We ran RPBE on the (11-21) surface of CaPdPb in P-62m and found that its RPBE adsorption energy of H is -0.20 eV, its CO adsorption energy (RPBE) is -0.87 eV and its RPBE ΔΔE_ads (H − CO) is 0.67 eV.
We ran RPBE on the (10-14) face of ZrHfCN in R3m and found that its RPBE adsorption energy of H is 0.24 eV.
We ran RPBE on the (001) face of V4AlTe8 in C2/m (slab: large) and found that its RPBE adsorption energy of H is -0.52 eV, its RPBE adsorption energy of Cl is -1.82 eV and its difference in energy of adsorption (H minus Cl) at the GGA-RPBE level is 1.30 eV.
We ran RPBE on the (021) surface of ZrGeSi in Cmcm and found that its RPBE adsorption energy of H is 0.01 eV, its RPBE adsorption energy of Cl is -0.86 eV and its difference in energy of adsorption (H minus Cl) at the GGA-RPBE level is 0.87 eV.
We ran RPBE on the (0001) surface of Ti2PSe2 in R-3m and found that its RPBE adsorption energy of H is 0.90 eV.
We ran RPBE on the (211) face of Pd3YS4 in Pm-3n and found that its RPBE adsorption energy of H is -0.05 eV, its OOH adsorption energy (RPBE) is 2.945 eV and its RPBE ΔΔE_ads (H − OOH) is -2.99 eV.
We ran RPBE on A15 GaNb3 in Pm-3n and found that its RPBE adsorption energy of H is -0.93 eV.
When the (010) face of BeCdTe2 in Pna21 is calculated with RPBE, the RPBE adsorption energy of H is 1.43 eV.
When Zr5Sb3N in P63/mcm is calculated with RPBE, the RPBE adsorption energy of H is -0.884 eV.
We ran RPBE on the (011) face of RuNiNd in Imma and found that its RPBE adsorption energy of H is -0.77 eV.
We ran RPBE on the (112) face of BiAg2SrSb in P4/nmm (remark: relaxed again to a volume 8% larger than its try's) and found that its RPBE adsorption energy of H is 0.31 eV, its RPBE adsorption energy of S is -0.40 eV and its difference in energy of adsorption (H minus S) at the GGA-RPBE level is 0.71 eV.
When the (0001) face of Co2FeSc in R-3m is calculated with RPBE, the RPBE adsorption energy of H is -0.55 eV, the RPBE adsorption energy of S is -2.79 eV and the difference in energy of adsorption (H minus S) at the GGA-RPBE level is 2.25 eV.
We ran RPBE on the (10-10) face of Zr3InN2 in P63/mmc and found that its RPBE adsorption energy of H is -0.60 eV.
When the (001) face of VZrSi in P4/nmm is calculated with RPBE, the RPBE adsorption energy of H is -0.55 eV, the RPBE adsorption energy of S is -2.69 eV and the difference in energy of adsorption (H minus S) at the GGA-RPBE level is 2.14 eV.
We ran RPBE on the (010) face of CdAg2SiTeS3 in Cm (remark: relaxed again to a volume 8% larger than its try's) and found that its RPBE adsorption energy of H is 1.08 eV.
When the (010) face of In6CoY2 in Cmmm is calculated with RPBE, the RPBE adsorption energy of H is -0.44 eV.
When the (100) face of antiperovskite RhMn3N in Pm-3m is calculated with RPBE, the RPBE adsorption energy of H is -0.52 eV, the RPBE adsorption energy of N is -0.54 eV and the difference in energy of adsorption (H minus N) at the GGA-RPBE level is 0.02 eV.
We ran RPBE on the (0001) surface of Ta2Be3Al in P63/mmc and found that its RPBE adsorption energy of H is -0.74 eV, its RPBE adsorption energy of S is -2.30 eV and its difference in energy of adsorption (H minus S) at the GGA-RPBE level is 1.55 eV.
When the (001) face of Tl3HgCs in I4mm is calculated with RPBE (remark: relaxed again to an a axis 6% longer than its try's), the RPBE adsorption energy of H is 0.52 eV.
When the (001) face of Sn5Co2La4 in Amm2 is calculated with RPBE, the RPBE adsorption energy of H is -0.15 eV, the OH adsorption energy (RPBE) is -1.15 eV and the RPBE ΔΔE_ads (H − OH) is 1.00 eV.
When the (151) face of FeSiB in Cmcm (slab: large) is calculated with RPBE, the RPBE adsorption energy of H is -0.051 eV.
We ran RPBE on the (130) face of Zr4SiN2 in Cmcm and found that its RPBE adsorption energy of H is -1.27 eV.
When the (210) face of orthorhombic platinum monogermanide is calculated with RPBE, the RPBE adsorption energy of H is -0.17 eV.
When the (100) face of Ti2LiO4 spinel is calculated with RPBE, the RPBE adsorption energy of H is 0.07 eV, the RPBE adsorption energy of O is -1.11 eV and the difference in energy of adsorption (H minus O) at the GGA-RPBE level is 1.18 eV.